Calculated properties

Crystal & Space group & Functional & Calculated band gap [eV] \\
\hline
S$_{5}$SiY$_{7}$ & No. 63 & r2SCAN meta-GGA & 0.00 \\
CsF$_{5}$U & No. 74 & HSE06 hybrid DFT & 3.74 \\
Ag$_{2}$MgS$_{4}$Si & No. 82 & GW (G0W0@r2SCAN) & 3.22 \\
AsSe$_{3}$Ti$_{3}$ & No. 176 & HSE06 hybrid DFT & 0.00 \\